DFT results

HISS gives ZrHfSi (#129) a D(E) averaged from about 0.2 eV below to about 0.2 eV above E_F of 0.522 states/eV per atom, a G_VRH of 66.82 GPa, an aggregate Young's modulus Y (VRH) of 171.2 GPa, a C11 of 171.8 GPa, a C12 of 97.80 GPa and a C13 of 87.04 GPa.
PET-OMat-S (machine-learned potential) predicts that YMg6Ca (#187) has a heat of formation of -0.06 eV/atom.